Calculated properties

A neutral Ru vacancy in RuRhAl2 (Fm-3m) (32-atom cell) was studied in HSE06 (remark: doubtful), where its density of states within about 0.4 eV of the Fermi energy equals 0.262 states/eV per atom.
Within PBEsol, a (101)-oriented surface of tetragonal magnesium indium selenide (I-42m, #121) (thickness t = 15.5 Å) is found to have an ionization potential (IP) of 5.8 eV.
Within r²SCAN+rVV10, Mg4NiCu (P4/mcc) is found to have an E_f of -0.1 eV atom⁻¹.
Ta_Cu in cubic TiCu2Al (Fm-3m, #225) (1/16 substitution) was studied in vdW-DF3-opt1 (remark: doubtful: it includes the strain energy of another functional's geometry), where its substitution energy E_sub equals 1.5 eV.
Sn_Al in cubic Y3AlN (Pm-3m, #221) (1/8 substitution) was studied in r²SCAN, where its lattice constant a equals 4.771 Å, its mean dopant–neighbour distance over the 12 closest atoms equals 3.402 Å and its relative change in volume per atom equals 0.100 %.
Within HSE06, monoclinic CuMnBiSe3 (P21/m, #11) (remark: not the ground state) is found to have a shortest nearest-neighbor distance of 2.442 Å.
A (010)-oriented surface of orthorhombic NbFeGe (Pnma, #62) (thickness t = 3.8 Å) was studied in r²SCAN, where its average distance from each atom to its closest neighbor equals 2.370 Å, its film thickness measured between the outermost atomic centers equals 2.577 Å and its shortest nearest-neighbor distance equals 2.307 Å.
Within HSE06, CV2 (Pbcn) (remark: doubtful: it includes the strain energy of another functional's geometry) is found to have an E_f of -0.6 eV atom⁻¹. In the lab, CV2 (phase not stated) shows a formation enthalpy of -147.5 kJ/mol (298 K).
Within optPBE-vdW, NbAu5 (P2/m) is found to have a density of states within about 0.4 eV of the Fermi energy of 0.807 states/eV per atom.
Within r²SCAN, cubic CsKUBr6 (F-43m, #216) is found to have an E_f of -1.9 eV atom⁻¹.
Cd_Ga (site 1 of 5) in triclinic ZnIn4Ga5 (P1, #1) (1/15 substitution) was studied in PBEsol, where its lattice constant a equals 5.740 Å, its b equals 6.541 Å, its cell parameter along the c axis equals 6.860 Å, its mean dopant–neighbour distance over the 10 closest atoms equals 2.916 Å and its relative change in volume per atom equals 1.108 %.
Within r²SCAN, tetragonal Mn2CuGe (P4/mmm, #123) is found to have a density of states within about 0.4 eV of the Fermi energy of 0.651 states/eV per atom, a spin polarization near the Fermi level of -32.66 % and a largest on-site spin moment of 3.341 Bohr magnetons.
Within rVV10, rhombohedral MgSnGe2O6 (R3, #146) is found to have an average volume per atom of 13 Å³ per atom.
Within r²SCAN, tetragonal BaPbTiNbO6 (I4/mmm, #139) is found to have an E_f of -2.9 eV atom⁻¹.
Within BEEF-vdW, a (101)-oriented surface of tetragonal RhCo (P4/mmm, #123) (thickness t = 10.5 Å) is found to have a net magnetic moment μ of 1.4 μ_B/atom.
Zr_Sc⁰ (site 2 of 3) in monoclinic Sc5ZrP6 (C2/m, #12) (36 atoms per supercell) was studied in r²SCAN+SOC, where its density of states within about 0.4 eV of the Fermi energy equals 0.222 states/eV per atom.